{"compound": "thoreaulite (Ta2SnO6)", "method": "MACE-MPA-0 (machine-learned potential)", "energy of formation [eV per atom]": -2.70}
{"compound": "Cu2Cr3SbS8", "space_group": "R-3m", "method": "GGA-PBEsol", "density of states within about 0.4 eV of the Fermi level [states/eV per atom]": 0.384, "spin polarisation near the Fermi level [%]": 53.43, "largest spin moment on one atom [μB]": 2.550}
{"compound": "ordered ZnS0.5Se0.5", "space_group": "Pmm2", "system": "neutral Zn on the S site (Zn_S) (site 1 of 3), 24-atom supercell, referenced to the pure elements", "method": "GGA-PBEsol", "remark": "doubtful", "defect formation energy [eV]": 4.67}
{"compound": "Li2SiSe3", "space_group": "Cmc2_1", "method": "PET-OMAD-S (machine-learned potential)", "energy of formation [eV per atom]": -0.86}
{"compound": "Te2Se", "space_group": "R3m", "system": "2D slab, N = 2 layers", "method": "DFT-LDA", "remark": "doubtful", "ionization potential [eV]": 5.78}
{"compound": "Heusler DyAu2In", "method": "r²SCAN", "remark": "doubtful: it includes the strain energy of another functional's geometry", "energy of formation [eV per atom]": -0.65}
{"compound": "Mg4PdAl", "system": "(100) thin film, ca. 10 Å thick, outermost magnesium exchanged for indium", "method": "GGA-PBEsol", "mean distance to the nearest neighbour [Å]": 2.704, "height between the outermost atoms [Å]": 8.472, "distance from a replaced site to the nearest atom of the rest of the film [Å]": 2.766}
{"compound": "ordered Ge0.25Si0.75(100) surface", "space_group": "P-4m2", "system": "5.8-Å-thick slab passivated with hydrogen", "method": "GGA-PBEsol", "ionization potential [eV]": 4.74}
{"compound": "Nb2RuSi2(100) surface", "space_group": "P4/mbm", "system": "d_slab = 12.1 Å", "method": "r²SCAN", "mean distance to the nearest neighbour [Å]": 2.490, "distance between the film's outermost nuclei [Å]": 11.20, "shortest distance between two atoms [Å]": 2.330}
{"compound": "SbBO3", "system": "P atom occupying a Sb lattice site (P_Sb) in a sheet, 1 out of 6", "method": "HSE", "remark": "doubtful", "electron affinity [eV]": 2.05}
{"compound": "Y3Ge2Si2", "space_group": "C2/m", "system": "(001) surface, 20.0 Å film", "method": "r²SCAN", "density of states within about 0.2 eV of the Fermi level [states/eV per atom]": 0.418}
{"compound": "La2Pd2PAsO2", "space_group": "P4mm", "method": "r²SCAN", "lattice constant a [Å]": 4.195, "lattice constant c [Å]": 8.337}
{"compound": "B2 VRu", "space_group": "Pm-3m", "system": "Hf substituting for V, 1 in 16", "method": "GGA-PBEsol", "substitution energy [eV]": -0.47}
{"compound": "Y5PdIn4(101) surface", "space_group": "P4/mmm", "system": "d_slab = 13.8 Å", "method": "optB88-vdW", "remark": "doubtful: it includes the strain energy of another functional's geometry", "surface energy [J/m²]": 1.31}
{"compound": "NbWMo14", "space_group": "P4/mmm", "system": "neutral Mo vacancy (V_Mo) (site 5 of 5), supercell of 32 atoms", "method": "r²SCAN", "mean outward shift of the defect site's first shell of neighbours [Å]": -0.019, "largest shift of a host atom [Å]": 0.066}
{"compound": "Mg3Ru2Ga3", "space_group": "P-62m", "method": "r²SCAN", "lattice constant a [Å]": 7.077, "lattice constant c [Å]": 3.011}
{"compound": "BiGa2AlN4", "space_group": "Ama2", "method": "GGA-PBEsol", "volume [Å³ per atom]": 13.0}
{"compound": "Ba3ZrRu2O9", "space_group": "P63/mmc", "method": "r²SCAN", "energy of formation [eV per atom]": -2.56}
{"compound": "Ta2GaC MAX phase", "space_group": "P6_3/mmc", "system": "S atom occupying a C lattice site (S_C), 1 out of 8", "method": "GGA-PBEsol", "density of states within about 0.4 eV of the Fermi level [states/eV per atom]": 0.402}
{"compound": "Mg2MnGaN4", "space_group": "Pmn2_1", "method": "MS1", "hole mass (harmonic mean over directions) [m_e]": 1.459, "largest spin moment on one atom [μB]": 1.705}
{"compound": "Zn11CdS2Se10", "space_group": "P1", "system": "short dopant–dopant distance", "method": "HISS", "remark": "doubtful: it includes the strain energy of another functional's geometry", "interaction energy of the pair (negative for attraction) [eV]": -0.042}
{"compound": "CoMoAs2", "space_group": "P6_3/mmc", "method": "PBEsol+DMFT", "largest lasting moment of a d shell in the paramagnet [μB]": 0.108, "largest instantaneous moment of a d shell [μB]": 1.758, "mass enhancement of the quasiparticles": 1.216}
{"compound": "NiIn2Te4", "space_group": "I-4", "system": "neutral In vacancy (V_In) (site 2 of 2), supercell of 35 atoms", "method": "r²SCAN", "mean outward shift of the defect site's first shell of neighbours [Å]": -0.732, "largest shift of a host atom [Å]": 0.907}
{"compound": "IrPt3(111) surface", "space_group": "Pm-3m", "system": "d_slab = 13.5 Å", "method": "HSEsol", "calculated band gap [eV]": 0.00}
{"compound": "Hf2CuGe", "space_group": "P21/m", "method": "GGA-PBEsol", "lattice constant a [Å]": 5.308, "lattice constant b [Å]": 3.738, "lattice constant c [Å]": 7.434, "density [g/cm³]": 11.84, "mean distance to the nearest neighbour [Å]": 2.557, "β of the conventional cell [°]": 110.3}
{"compound": "V4Fe5Al(110) surface", "space_group": "P4/mmm", "system": "d_slab = 8.0 Å", "method": "r²SCAN+rVV10", "remark": "doubtful: it includes the strain energy of another functional's geometry", "surface energy [J/m²]": 2.67}
{"compound": "ordered Sn1.5Si5.5C", "space_group": "P3m1", "method": "GGA-PBEsol", "bulk modulus [GPa]": 88}
{"compound": "NaNiO2 (sodium nickel oxide)", "space_group": "Pmmn", "system": "(100) surface plane, d_slab = 11.2 Å", "method": "r²SCAN+rVV10", "density of states within about 0.2 eV of the Fermi level [states/eV per atom]": 0.280, "spin polarisation near the Fermi level [%]": -21.99, "largest spin moment on one atom [μB]": 1.517}
{"compound": "Ta2WMn", "system": "(100) thin film, film thickness ~9 Å, {110}-oriented with respect to the parent cubic axes, Re in place of the outermost Mn", "method": "GGA-PBEsol", "density of states within about 0.2 eV of the Fermi level [states/eV per atom]": 0.778}
{"compound": "Zn5CdS5Se", "space_group": "P2", "method": "r²SCAN", "transverse speed of sound in a polycrystal [km/s]": 2.607, "elastic Debye temperature [K]": 315.1}
{"compound": "Ir3Pt(11-20) surface", "space_group": "R-3m", "system": "d_slab = 8.2 Å", "method": "HSE", "remark": "doubtful: it includes the strain energy of another functional's geometry", "surface energy [J/m²]": 2.89}
{"compound": "ordered PtS1.5Se0.5", "system": "Sb atom occupying a S lattice site (Sb_S) (site 3 of 3) in a sheet, 1 out of 18", "method": "MS-PBEl", "remark": "doubtful", "work function [eV]": 5.88}